Relaxed structures from a DFT study of interstitial N at the 30° Shockley partial in C (Fd-3m)

They can include metastable forms and reference structures, such as a clean host or a free molecule. Learned potentials proposed many of the starting structures, and made any amorphous part.

The defect in the dipole's cell (C576N, charge +1), relaxed in r2SCAN:
577
Lattice="13.4648 -12.3769 0.6472 12.7765 12.3769 -0.4994 0 0 10.0687" pbc="T T T"
C 7.855 5.913 -0.187
C 10.813 3.849 -0.061
C 16.621 4.38 -0.068
C 12.256 5.907 -0.06
C 16.611 5.912 -0.082
C 9.327 6.424 -0.122
C 13.71 6.42 -0.053
C 18.055 6.432 -0.123
C 9.34 7.974 -0.115
C 10.815 8.484 -0.057
C 9.403 1.781 -0.026
C 13.777 1.798 0.015
C 10.849 2.308 -0.019
C 15.213 2.318 -0.004
C 15.182 3.858 -0.039
C 12.267 4.365 -0.047
C 13.719 7.96 -0.041
C 15.169 8.47 -0.047
C 10.854 10.03 -0.015
C 15.193 10.009 -0.013
C 12.328 10.545 0.019
C 8.117 -0.293 0.133
C 12.399 -0.263 0.087
C 9.509 0.236 0.076
C 13.832 0.254 0.069
C 8.142 -1.854 0.206
C 6.736 -3.941 0.314
C 6.735 -2.455 0.303
C 19.827 -2.299 0.32
N 21.469 -0.487 0.256
C 5.28 -4.429 0.376
C 19.837 -3.858 0.36
C 21.343 -1.907 0.427
C 3.851 -1.86 0.465
C 3.885 -0.283 0.557
C 2.505 0.25 0.619
C 2.63 1.814 0.738
C 25.875 -0.263 0.757
C 24.453 0.274 0.783
C 4.13 2.315 0.801
C 4.161 3.861 0.86
C 21.675 2.39 1.027
C 21.687 3.917 1.016
C 5.644 4.355 0.973
C 7.119 6.441 1.035
C 8.607 3.84 1.133
C 18.787 4.413 1.123
C 18.782 5.933 1.113
C 6.026 -0.437 1.199
C 7.183 1.743 1.152
C 20.227 1.94 1.175
C 8.639 2.293 1.184
C 17.376 2.339 1.22
C 13.003 3.852 1.223
C 17.351 3.877 1.181
C 10.07 4.362 1.172
C 14.449 4.369 1.216
C 10.061 5.91 1.157
C 14.438 5.907 1.203
C 11.525 6.423 1.19
C 15.885 6.421 1.186
C 11.536 7.969 1.204
C 15.889 7.954 1.193
C 12.999 8.479 1.225
C 14.577 -0.259 1.337
C 7.347 0.202 1.35
C 11.659 0.25 1.334
C 16.007 0.264 1.317
C 11.594 1.793 1.266
C 15.949 1.808 1.258
C 13.037 2.311 1.26
C 13.033 10.023 1.265
C 14.492 10.537 1.272
C 11.749 -10.536 1.384
C 13.208 -10.026 1.385
C 13.241 -8.482 1.43
C 14.704 -7.975 1.445
C 13.236 -3.86 1.442
C 13.201 -2.319 1.409
C 10.289 -1.816 1.419
C 14.644 -1.802 1.401
C 10.228 -0.273 1.36
C 18.857 -0.222 1.382
C 21.319 0.089 1.371
C 10.356 -7.955 1.476
C 10.356 -6.424 1.484
C 14.713 -6.431 1.464
C 11.803 -5.911 1.462
C 16.177 -5.922 1.494
C 11.789 -4.374 1.452
C 16.166 -4.374 1.485
C 8.887 -3.881 1.498
C 17.629 -3.856 1.522
C 8.862 -2.345 1.465
C 17.598 -2.308 1.478
C 6.009 -1.909 1.549
C 19.061 -1.763 1.511
C 19.116 -6.456 1.613
C 7.456 -5.934 1.565
C 7.451 -4.415 1.559
C 20.588 -4.368 1.672
C 4.557 -3.916 1.657
C 4.572 -2.393 1.67
C 22.069 -3.866 1.772
C 22.096 -2.303 1.8
C 4.738 0.212 1.79
C 20.082 0.452 1.788
C 23.586 -1.798 1.886
C 1.784 -0.272 1.857
C 0.365 0.26 1.892
C 23.706 -0.222 2.024
C 4.865 1.764 2.055
C 22.364 0.437 2.244
C 22.404 1.949 2.272
C 6.386 2.245 2.3
C 6.385 3.821 2.281
C 7.858 4.352 2.35
C 20.958 4.433 2.307
C 7.855 5.917 2.33
C 19.489 2.473 2.42
C 19.497 3.955 2.375
C 16.622 4.382 2.449
C 16.611 5.914 2.434
C 9.325 6.431 2.392
C 18.056 6.434 2.394
C 9.335 7.988 2.404
C 9.394 1.78 2.494
C 13.778 1.798 2.531
C 18.079 1.853 2.491
C 10.846 2.306 2.499
C 15.212 2.319 2.513
C 10.812 3.848 2.455
C 15.182 3.859 2.477
C 12.267 4.365 2.469
C 12.256 5.908 2.456
C 13.711 6.421 2.463
C 13.72 7.962 2.474
C 10.809 8.493 2.456
C 15.175 8.473 2.468
C 10.841 10.042 2.502
C 15.206 10.014 2.501
C 12.319 10.549 2.535
C 13.914 -10.549 2.628
C 12.405 -0.262 2.603
C 16.702 -0.248 2.612
C 9.47 0.238 2.606
C 13.836 0.255 2.585
C 18.075 0.278 2.584
C 11.063 -9.979 2.691
C 15.388 -10.036 2.652
C 11.081 -8.454 2.717
C 15.425 -8.493 2.704
C 12.528 -7.956 2.702
C 12.532 -6.42 2.716
C 13.985 -5.912 2.719
C 9.618 -4.384 2.745
C 13.971 -4.373 2.71
C 11.058 -3.864 2.712
C 15.424 -3.86 2.722
C 11.027 -2.325 2.679
C 15.386 -2.319 2.685
C 8.12 -1.835 2.728
C 12.462 -1.806 2.656
C 16.83 -1.794 2.694
C 8.025 -0.302 2.66
C 16.9 -7.99 2.752
C 8.184 -6.43 2.802
C 16.911 -6.438 2.771
C 9.63 -5.914 2.757
C 18.382 -5.927 2.835
C 18.379 -4.363 2.82
C 6.717 -3.898 2.835
C 6.702 -2.354 2.824
C 5.277 -4.419 2.894
C 19.855 -3.832 2.885
C 19.851 -2.255 2.867
C 3.886 -1.86 2.978
C 21.382 -1.754 3.081
C 3.991 -0.303 3.06
C 2.553 0.245 3.117
C 2.642 1.81 3.249
C 25.867 -0.26 3.278
C 24.449 0.28 3.317
C 20.202 0.481 3.321
C 4.136 2.308 3.312
C 21.556 -0.174 3.418
C 4.165 3.859 3.374
C 21.671 2.445 3.542
C 21.683 3.946 3.549
C 5.645 4.355 3.488
C 20.235 1.955 3.616
C 8.604 3.837 3.65
C 18.779 5.94 3.641
C 7.12 6.443 3.551
C 7.162 1.736 3.678
C 8.632 2.287 3.703
C 17.364 2.346 3.747
C 13.003 3.852 3.74
C 17.345 3.883 3.707
C 10.069 4.361 3.688
C 14.449 4.369 3.733
C 18.781 4.424 3.657
C 10.061 5.91 3.671
C 14.437 5.906 3.72
C 11.526 6.423 3.704
C 15.883 6.421 3.704
C 11.537 7.969 3.717
C 15.887 7.952 3.711
C 13.001 8.478 3.739
C 18.919 -0.201 3.829
C 11.662 0.25 3.843
C 11.596 1.793 3.781
C 15.94 1.811 3.785
C 13.037 2.312 3.776
C 13.036 10.021 3.777
C 14.496 10.536 3.782
C 11.755 -10.528 3.912
C 13.212 -10.022 3.907
C 13.243 -8.479 3.949
C 13.199 -2.319 3.928
C 10.29 -1.815 3.93
C 14.64 -1.802 3.922
C 10.235 -0.272 3.868
C 14.566 -0.258 3.867
C 7.272 0.2 3.934
C 15.986 0.264 3.851
C 14.705 -7.972 3.964
C 10.356 -7.941 3.999
C 10.357 -6.416 4.005
C 14.714 -6.428 3.982
C 11.804 -5.907 3.981
C 16.178 -5.919 4.012
C 11.79 -4.372 3.971
C 16.168 -4.371 4.002
C 8.888 -3.88 4.01
C 13.235 -3.859 3.96
C 17.633 -3.848 4.04
C 8.864 -2.344 3.977
C 17.6 -2.298 3.996
C 19.068 -1.743 4.026
C 19.118 -6.454 4.129
C 7.455 -5.93 4.078
C 7.451 -4.413 4.067
C 20.593 -4.364 4.19
C 4.553 -3.919 4.179
C 4.563 -2.4 4.206
C 5.984 -1.906 4.16
C 22.073 -3.865 4.295
C 22.106 -2.311 4.349
C 23.6 -1.811 4.421
C 1.798 -0.273 4.36
C 4.661 0.218 4.373
C 0.38 0.259 4.395
C 5.972 -0.435 4.522
C 23.698 -0.244 4.564
C 4.845 1.773 4.583
C 22.26 0.313 4.663
C 22.36 1.876 4.743
C 6.379 2.257 4.819
C 6.382 3.824 4.798
C 20.957 4.437 4.829
C 7.856 5.914 4.845
C 19.524 2.382 4.917
C 19.513 3.917 4.895
C 7.858 4.352 4.866
C 9.328 6.425 4.907
C 18.053 6.436 4.914
C 9.342 7.976 4.917
C 9.403 1.781 5.008
C 18.109 1.839 4.999
C 10.849 2.307 5.014
C 15.208 2.321 5.033
C 10.814 3.848 4.971
C 15.179 3.86 4.996
C 12.267 4.365 4.985
C 16.617 4.385 4.969
C 12.257 5.906 4.972
C 16.609 5.915 4.953
C 13.711 6.42 4.98
C 13.72 7.959 4.991
C 10.818 8.483 4.972
C 15.17 8.469 4.986
C 10.861 10.026 5.018
C 15.194 10.008 5.019
C 12.335 10.543 5.05
C 13.923 -10.549 5.141
C 12.397 -0.263 5.123
C 16.754 -0.245 5.114
C 9.509 0.236 5.11
C 13.827 0.255 5.107
C 18.188 0.297 5.075
C 13.774 1.799 5.051
C 11.043 -10.008 5.2
C 15.393 -10.037 5.166
C 11.07 -8.468 5.234
C 15.428 -8.493 5.219
C 12.524 -7.963 5.22
C 12.53 -6.423 5.234
C 13.985 -5.913 5.236
C 13.972 -4.372 5.228
C 11.056 -3.862 5.23
C 15.426 -3.858 5.239
C 11.023 -2.324 5.197
C 15.389 -2.315 5.202
C 8.143 -1.854 5.241
C 12.458 -1.805 5.175
C 16.839 -1.789 5.209
C 8.117 -0.293 5.167
C 16.902 -7.992 5.268
C 8.18 -6.423 5.325
C 16.912 -6.439 5.287
C 9.628 -5.911 5.277
C 9.616 -4.381 5.264
C 18.379 -4.364 5.335
C 6.736 -3.94 5.35
C 6.735 -2.454 5.338
C 18.382 -5.928 5.351
C 5.279 -4.427 5.412
C 19.853 -3.834 5.4
C 19.85 -2.255 5.384
C 3.852 -1.861 5.498
C 21.376 -1.773 5.607
C 3.888 -0.283 5.588
C 2.509 0.249 5.649
C 25.891 -0.265 5.781
C 24.478 0.266 5.814
C 2.633 1.814 5.772
C 4.132 2.315 5.834
C 21.51 -0.214 5.887
C 4.162 3.861 5.894
C 21.669 2.402 6.043
C 5.644 4.355 6.006
C 21.683 3.923 6.057
C 7.12 6.438 6.066
C 6.026 -0.437 6.234
C 7.183 1.743 6.186
C 20.23 1.915 6.17
C 8.639 2.292 6.217
C 8.608 3.838 6.166
C 17.349 3.881 6.219
C 10.072 4.359 6.204
C 18.784 4.421 6.164
C 10.064 5.903 6.187
C 14.438 5.907 6.238
C 18.78 5.937 6.154
C 11.528 6.418 6.221
C 15.884 6.422 6.222
C 11.542 7.961 6.234
C 15.889 7.954 6.228
C 11.594 1.793 6.301
C 15.947 1.811 6.296
C 13.036 2.312 6.295
C 17.373 2.343 6.256
C 13.003 3.852 6.258
C 14.449 4.369 6.252
C 13.004 8.475 6.257
C 13.042 10.018 6.296
C 14.497 10.534 6.303
C 11.76 -10.539 6.417
C 13.214 -10.026 6.418
C 13.2 -2.319 6.445
C 14.642 -1.801 6.438
C 10.228 -0.273 6.396
C 14.576 -0.258 6.376
C 18.889 -0.208 6.364
C 7.347 0.201 6.384
C 11.658 0.25 6.37
C 16.005 0.266 6.355
C 13.244 -8.483 6.464
C 10.353 -7.953 6.513
C 14.705 -7.974 6.48
C 10.356 -6.422 6.521
C 14.714 -6.43 6.499
C 11.803 -5.91 6.498
C 16.178 -5.921 6.528
C 11.789 -4.374 6.488
C 16.168 -4.373 6.518
C 8.887 -3.88 6.534
C 13.235 -3.859 6.477
C 8.861 -2.344 6.501
C 17.598 -2.304 6.511
C 10.289 -1.815 6.454
C 19.056 -1.755 6.54
C 20.214 0.437 6.495
C 19.117 -6.457 6.646
C 7.455 -5.93 6.605
C 7.45 -4.412 6.597
C 17.63 -3.853 6.555
C 6.009 -1.909 6.584
C 20.595 -4.374 6.702
C 4.557 -3.916 6.693
C 4.572 -2.393 6.705
C 22.081 -3.885 6.802
C 22.118 -2.342 6.845
C 4.738 0.212 6.824
C 23.622 -1.831 6.924
C 1.793 -0.273 6.887
C 0.382 0.256 6.918
C 23.759 -0.263 7.037
C 22.378 0.273 7.071
C 4.865 1.763 7.089
C 22.4 1.854 7.226
C 6.386 2.244 7.334
C 6.384 3.819 7.315
C 20.961 4.425 7.341
C 19.508 2.448 7.42
C 19.505 3.936 7.407
C 7.858 4.348 7.383
C 7.856 5.908 7.362
C 9.331 6.415 7.422
C 18.056 6.433 7.432
C 9.346 7.955 7.427
C 9.394 1.779 7.528
C 18.1 1.846 7.514
C 10.846 2.305 7.534
C 15.215 2.319 7.549
C 10.812 3.848 7.49
C 15.183 3.859 7.514
C 12.267 4.365 7.504
C 16.623 4.381 7.486
C 12.257 5.906 7.491
C 16.611 5.914 7.471
C 13.712 6.42 7.498
C 13.722 7.961 7.509
C 10.821 8.473 7.488
C 15.175 8.472 7.504
C 10.866 10.014 7.53
C 15.207 10.013 7.536
C 12.406 -0.262 7.639
C 16.734 -0.246 7.637
C 9.469 0.238 7.641
C 13.839 0.255 7.622
C 18.129 0.283 7.586
C 13.779 1.798 7.568
C 12.336 10.538 7.567
C 13.921 -10.551 7.659
C 11.057 -10.015 7.704
C 15.391 -10.037 7.685
C 11.075 -8.474 7.746
C 15.426 -8.494 7.738
C 12.524 -7.965 7.735
C 13.971 -4.374 7.744
C 11.058 -3.864 7.747
C 11.027 -2.325 7.714
C 15.389 -2.318 7.719
C 12.462 -1.806 7.691
C 16.835 -1.792 7.726
C 8.025 -0.302 7.695
C 16.9 -7.991 7.786
C 8.185 -6.435 7.839
C 12.53 -6.426 7.75
C 16.911 -6.44 7.804
C 9.629 -5.916 7.793
C 13.984 -5.915 7.753
C 9.618 -4.385 7.781
C 18.379 -4.369 7.85
C 15.425 -3.86 7.755
C 8.119 -1.835 7.763
C 18.381 -5.931 7.868
C 5.277 -4.419 7.931
C 6.716 -3.897 7.871
C 19.855 -3.846 7.91
C 6.701 -2.353 7.86
C 19.859 -2.276 7.884
C 3.887 -1.86 8.014
C 21.409 -1.811 8.073
C 3.991 -0.303 8.096
C 21.633 -0.246 8.233
C 2.554 0.244 8.152
C 20.298 0.414 8.193
C 25.893 -0.268 8.299
C 24.49 0.257 8.321
C 2.642 1.809 8.284
C 4.135 2.307 8.347
C 4.164 3.857 8.408
C 21.687 2.38 8.536
C 5.644 4.351 8.522
C 20.271 1.884 8.59
C 21.692 3.908 8.566
C 7.118 6.432 8.583
C 7.161 1.735 8.713
C 8.632 2.286 8.738
C 8.603 3.836 8.685
C 17.353 3.875 8.74
C 10.069 4.359 8.724
C 18.79 4.408 8.687
C 10.062 5.906 8.707
C 18.784 5.931 8.675
C 11.527 6.42 8.742
C 15.884 6.42 8.739
C 15.887 7.952 8.747
C 18.991 -0.219 8.81
C 11.596 1.793 8.816
C 15.952 1.807 8.817
C 13.038 2.311 8.811
C 17.38 2.336 8.776
C 13.004 3.852 8.775
C 14.45 4.369 8.768
C 14.437 5.906 8.755
C 11.54 7.964 8.754
C 13.003 8.477 8.776
C 13.039 10.02 8.814
C 14.497 10.535 8.82
C 11.759 -10.548 8.931
C 13.212 -10.028 8.936
C 10.235 -0.272 8.903
C 14.579 -0.259 8.9
C 11.662 0.25 8.878
C 16.01 0.263 8.879
C 13.242 -8.485 8.981
C 10.355 -7.959 9.026
C 14.704 -7.975 8.997
C 10.356 -6.426 9.036
C 14.713 -6.431 9.016
C 11.803 -5.913 9.014
C 16.177 -5.921 9.045
C 11.79 -4.375 9.005
C 16.168 -4.373 9.034
C 8.888 -3.882 9.045
C 13.235 -3.86 8.994
C 8.863 -2.345 9.012
C 13.201 -2.319 8.962
C 17.605 -2.302 9.021
C 10.29 -1.816 8.965
C 14.644 -1.802 8.956
C 19.078 -1.761 9.039
C 7.271 0.2 8.969
C 7.457 -5.936 9.111
C 7.451 -4.416 9.102
C 17.633 -3.854 9.07
C 19.115 -6.461 9.162
C 20.589 -4.386 9.217
C 4.553 -3.919 9.215
C 4.562 -2.4 9.241
C 5.984 -1.906 9.195
C 22.082 -3.913 9.305
C 22.118 -2.4 9.318
C 23.625 -1.847 9.436
C 1.796 -0.273 9.399
C 4.659 0.218 9.409
C 0.377 0.257 9.431
C 23.761 -0.282 9.537
C 22.374 0.207 9.48
C 5.971 -0.434 9.558
C 4.844 1.773 9.619
C 22.372 1.814 9.747
C 6.381 3.823 9.834
C 6.378 2.256 9.855
C 19.545 2.328 9.941
C 19.528 3.89 9.92
C 7.857 4.351 9.902
C 20.965 4.413 9.852
C 18.125 1.823 10.029
C 16.779 -0.25 10.143
C 18.234 0.293 10.101
C 13.919 -10.551 10.175
C 11.042 -10.03 10.223
C 15.391 -10.039 10.201
C 11.024 -2.325 10.231
C 15.394 -2.316 10.234
C 12.459 -1.806 10.208
C 16.849 -1.792 10.24
C 11.066 -8.482 10.262
C 15.426 -8.495 10.253
C 12.521 -7.97 10.252
C 16.899 -7.994 10.302
C 12.528 -6.428 10.267
C 16.909 -6.443 10.321
C 9.628 -5.917 10.308
C 13.984 -5.916 10.27
C 9.616 -4.385 10.297
C 13.972 -4.374 10.261
C 11.056 -3.864 10.264
C 15.427 -3.859 10.272
C 8.183 -6.436 10.353
C 18.378 -5.935 10.385
C 18.372 -4.377 10.368
